Crystal	Symmetry	System	Functional	Work function [eV]
P1 Se2 Y3	P$\bar{3}$m1	(10$\bar{1}$0) face, film 13.8 angstroms in thickness	rev-vdW-DF2	3.63
Pd2B	Pnnm	(110) surface, 3.5 Å film	HSE06 hybrid DFT	4.50
Al5 Co4 Ta1	P4/mmm	(110) face, film 4.0 angstroms in thickness	r2SCAN meta-GGA	4.63
Al2 Nb2 Ti3	R$\bar{3}$m	(0001) face, film 13.3 angstroms in thickness	DFT (PBEsol)	3.24
Al1 Mn2 Si1	P4/mmm	(110) face, film 6.1 angstroms in thickness	HISS	4.40
As2 S1 Sc3	P$\bar{3}$m1	(10$\bar{1}$0) face, film 16.3 angstroms in thickness	r2SCAN meta-GGA	3.90
Bi1 La2 N1	-	(100)-cut slab, roughly 7 Å in thickness, outermost La sites occupied by In	DFT (PBEsol)	3.62
La1 O4 Sr1	Cm	(010) face, film 10.1 angstroms in thickness	DFT (PBEsol)	4.26
alpha-Sr$_{2}$VO$_{4}$	I4/mmm	(100) face, film 7.6 angstroms in thickness	vdW-DF	2.03
Au1 Sb1 Sn3	P2$_{1}$/c	(001) face, film 11.9 angstroms in thickness	PBEsol+D3(BJ)	4.15
Ge2 In3 La3 Ni1	P$\bar{6}$2m	(10$\bar{1}$0) face, film 19.4 angstroms in thickness	optB88-vdW	2.67
Al1 Ni4 Zn1	C2/m	(100) face, film 15.3 angstroms in thickness	HSE06 hybrid DFT	4.18
ScS	P63/mmc	(11-20) surface, 5.4 Å film	DFT (PBEsol)	2.95
Be6NiZn	R-3m	(11-20) surface, 7.3 Å film	DFT (PBEsol)	5.02
Pd3 Se1	I$\bar{4}$	(110) face, film 14.3 angstroms in thickness	TM	4.57
Mo4 Ta2 W3	P$\bar{3}$m1	(11$\bar{2}$0) face, film 8.9 angstroms in thickness	SG4	4.56
As1 Ge1 Sb1 Sr2	P$\bar{1}$	(010) face, film 14.0 angstroms in thickness	r2SCAN meta-GGA	3.26
Ce1 Cr1 S3	Pnma	(010) face, film 3.7 angstroms in thickness	MS0	5.07
Cu2 S5 Sb2	C2/m	free-standing 2D crystal, 1 ML	r²SCAN+D3(BJ)	5.96
As4 B5 Sb1	R3m	(11$\bar{2}$0) face, film 5.2 angstroms in thickness	r2SCAN meta-GGA	5.44
In2 Mg1 Rh3	P$\bar{3}$m1	(10$\bar{1}$0) face, film 11.6 angstroms in thickness	r2SCAN meta-GGA	4.32
Pt4 Si3 Sr2	I$\bar{4}$m2	(100) face, film 4.1 angstroms in thickness	DFT (PBEsol)	3.75
Mo5 Sc1	C2/m	(100) face, film 4.8 angstroms in thickness	r2SCAN meta-GGA	4.02
Ag4Al3	Cm	(010) surface, 4.4 Å film	vdW-DF-cx	4.26